adsorbate-free cubic-phase TaN(100) with structural distortion, surface Ta atom (bonded to 4 N, and to P of the adsorbate; 0.7 Å below the adsorbate-free surface's top heavy atom; one of 2 alike) beside reacted PCl3 (split into P (on N and Ta) and 3 × Cl (on Ta)), adsorbate coverage of 0.65 per nm²
functional: r2SCAN on r2SCAN+rVV10 geometries
remark: the thin slab distorts; the surface is metastable, as it has a lower form; other products may be lower
Bader charge of Ta (ground state): 1.60 e
Bader charge of Ta (with the core hole, counting its charge): 1.03 e

bare Ta(110), surface Ta atom (bonded to 2 H and 10 Ta, and to S of the adsorbate; 0.1 Å above the adsorbate-free surface's top heavy atom) beside reacted H2S (split into S (on Ta) and 2 × H (on Ta)), coverage 0.81 per nm²
functional: r2SCAN on r2SCAN+rVV10 geometries
remark: other products may be lower
Bader charge of Ta (ground state): 0.58 e
Bader charge of Ta (with the core hole, counting its charge): -0.13 e

AlSc in No. 221, Ta_Sc defect
functional: r²SCAN
Bader charge of Ta: -0.59 e
magnetic moment of Ta: 0 μB
relaxation volume: -7.5 Å³
shortest Ta-Al distance: 2.85 Å
shortest Ta-Sc distance: 3.34 Å

hydroxyl-terminated hexagonal La2O3(0001) with a surface OH density of 10.0 nm⁻², Ta atom (in C8H20N2OTa; bonded to 2 N and O, and to 2 O of the surface) of the adsorbed product of the step O-Ta(NtBu)(NEt2)2* + H2O → O-Ta(NtBu)(NEt2)(OH)* + HNEt2 (earlier: Ta(NtBu)(NEt2)3 binds at O-H and loses NEt2 as HNEt2), adsorbate coverage of 0.83 per nm²
functional: r2SCAN on r2SCAN+rVV10 geometries
remark: one of several forms of this termination; the surface is metastable, as it has a lower form; the product may have lower forms
Bader charge of Ta (ground state): 2.61 e